1. (Mg, W) co-doped rutile TiO2 with 1 Mg and 1 W on Ti sites in 8 formula units, lowest arrangement found, stress-free, space group P1, the ideal rutile cell's axes a ≤ b: DFT (LDA) (remark: the same calculation in PBEsol on the r2SCAN+rVV10 structure missed its lab check) optical permittivity along a 6.79, optical permittivity along b 6.80, optical permittivity along c 7.36
2. polar orthorhombic (Pca21) HfO2 with Sc on 12.5% of the cation sites and Ta on 12.5% of the cation sites, stress-free, one quasi-random Hf24Sc4Ta4O64 cell: DFT (LDA) mean static permittivity (at fixed strain) 22.1, static permittivity along the long axis a (at fixed strain) 20.1, static permittivity along b (at fixed strain) 24.5, static permittivity along the polar axis c (at fixed strain) 21.9
3. HCP Ru (0001)/BCC Mo (001) heterostructure, listed from the bottom up, matched at 5:3 surface cells, strained by up to 2.6%, each crystal's close-packed rows turned from the last one's by 14°: r2SCAN + Landauer transport (remark: this method missed its lab check; an idealized interface; it has moments that may be an artifact; a lower structure may exist) specific resistance 1.07 fΩ m², mean electron reflection probability (incident from the lower Ru) 67.1 %, mean electron reflection probability (incident from the upper Mo) 53.8 %, Landauer conductance per area 0.5656 ×10¹⁵ S/m²
4. Pt2CdZn in P4/mmm: DFT-PBEsol (remark: not checked against measurements) product ρλ of resistivity and mean free path (constant mean free path, along a) 12.7 ×10⁻¹⁶ Ω m², product ρλ of resistivity and mean free path (constant mean free path, along c) 9.41 ×10⁻¹⁶ Ω m², product ρλ of resistivity and mean free path (constant mean free path, averaged over directions) 11.4 ×10⁻¹⁶ Ω m²
5. a-In–Ga–Zn–O with cation ratio In:Ga:Zn = 2:1:2, O vacancy (charge +1; the missing O was bonded to 2 In, 1 Ga and 1 Zn; nearest metals Ga at 1.8 Å, Zn at 1.9 Å, In at 2.7 Å, In at 2.7 Å and Zn at 3.3 Å): LAK on r2SCAN geometries (remark: not checked against measurements; a learned potential made the glass; this form is never the stable one in HSE06) standard deviation of the whole ESR pattern from In, Ga and H hyperfine splittings 37.8 mT, standard deviation of the whole ESR pattern from In, Ga and H hyperfine splittings (without the nucleus that adds most) 8.6 mT, participation ratio of the spin (as a share of a cell of about 160 atoms) 0.058
6. reaction Ta(NH3)Cp(CO)* → Ta(NH2)Cp(CO)* + H* on N-terminated ε-TaN(10-11): harmonic transition-state theory on rev-vdW-DF2 (remark: this method missed its lab check on barriers; the barrier may be far too high, as the path may not begin at the reactant's lowest pose) log10 of the forward rate constant in s⁻¹ (200 °C) 3.7, log10 of the forward rate constant in s⁻¹ (300 °C) 5.4, log10 of the forward rate constant in s⁻¹ (400 °C) 6.6, log10 of the backward rate constant in s⁻¹ (300 °C, per site at unit coverages) -7.5
7. H on O's site in a stack of amorphous SiO2 between Ru(0001) electrodes with 1.1 more O per nm², 10.3 Å from the electrode's outer plane at interface 1, in the amorphous SiO2, at a site bonded to 2 Si, 10.5×10¹³ per cm²: DFT-HSE06 (remark: one site in one model; run without spin) charge state at the electrode's Fermi level 1 e, number of Bader electrons that the electrode gains from the defect 0.56, length of the H atom's shortest bond, to Si 1.46 Å, Bader charge of the H atom -0.67 e
8. solid Al(hmds)(C7H13N)H2 (C7H13N has SMILES C1CN2CCC1CC2), molecular crystal, space group P21/c, 4 formula units per primitive cell, hypothetical packing copied from the Ga analogue: r2SCAN-D4//rev-vdW-DF2 (remark: the same calculation in rev-vdW-DF2 missed its lab check on differences between like compounds) static sublimation energy (no vibrations) 117.6 kJ/mol, sublimation enthalpy at 298 K (estimated as the static energy minus 2RT) 112.6 kJ/mol, D4 dispersion part of the static sublimation energy 74.7 kJ/mol
9. the gas-phase dissociative electron attachment e⁻ + Pt(MeCp)Me2 → Pt(MeCp)Me + CH3⁻: PBE0-D3(BJ)//ωB97X-D3(BJ) (remark: not checked against measurements; a ground state's spin is unsure) thermochemical threshold energy at 0 K 2.62 eV
10. amorphous Si3N4 with 4.3 NH2 and 4.3 NH per nm², H2 adsorbed on a full inhibitor layer of benzenethiol (bound by PhSH + NH2* → C6H5S* + NH3; 3.4 per nm²), 1.16 nm² cell: r2SCAN+rVV10 (remark: one patch of a glass that a learned potential made; the slab has a lower form) shortest distance from the molecule's H to the surface's C 2.84 Å, net Bader charge of the adsorbed molecule 0.00 e
11. freestanding (011)-oriented monoclinic HfO2 (P21/c) thin film with a thickness of 10 cation layers, bare: one-shot HSE06 on r2SCAN+rVV10 orbitals and geometries (remark: this method missed its lab check; the k-mesh can miss a band edge) ionisation energy (from the bulk band edge, mean of both faces) 7.10 eV
12. the reaction SiClF2* → SiClF* + F* on Si-terminated CoSi2(111): harmonic transition-state theory on optB88-vdW//rev-vdW-DF2 (remark: the same calculation in rev-vdW-DF2 missed its lab check on barriers) log10 of the forward rate constant in s⁻¹ (200 °C) 6.2, log10 of the forward rate constant in s⁻¹ (300 °C) 7.3, log10 of the forward rate constant in s⁻¹ (400 °C) 8.1, log10 of the backward rate constant in s⁻¹ (300 °C, per site at unit coverages) 11.1
13. a-In–Ga–Zn–O with cation ratio In:Ga:Zn = 2:2:1, O atom (bonded to 2 In, 1 Ga and 1 Zn at 1.82 to 2.37 Å), defect-free, quenched sample 2: r2SCAN with semicore states (remark: such values missed their lab check; a learned potential made the glass) quadrupole coupling C_Q of ¹⁷O 2.71 MHz
14. CH3CHCHCH2/Ru(10-15) adsorption system: rev-vdW-DF2 shortest bond from adsorbate C to surface Ru 2.12 Å, longest C-C bond length within the adsorbate 1.51 Å
15. substrate-free Hf0.5Zr0.5O2 film with a thickness of 2 cation layers, cut parallel to the (111) plane of the polar Pca21 crystal, polar axis c, Hf and Zr in alternate planes, with 1 × (OH⁻ added on the positive face and H⁺ added on the negative face) per 45 Å² cell: r2SCAN+rVV10 (remark: not checked against measurements) mean bond length of O bound to 2 cations (at the polarization's negative face) 2.00 Å, mean Bader charge of O bound to 2 cations (at the polarization's negative face) -1.27 e, mean bond length of O bound to 3 cations (at the polarization's negative face) 2.15 Å, mean Bader charge of O bound to 3 cations (at the polarization's negative face) -1.34 e, mean bond length of O bound to 4 cations (at the polarization's negative face) 2.18 Å, mean Bader charge of O bound to 4 cations (at the polarization's negative face) -1.33 e
16. gas-phase dissociative ionization e⁻ + GeCl3(OiPr) → GeCl3⁺ + OiPr + 2 e⁻: B2GP-PLYP-D3(BJ)//ωB97X-D3(BJ) (remark: not checked against measurements) thermochemical threshold energy at 0 K 12.29 eV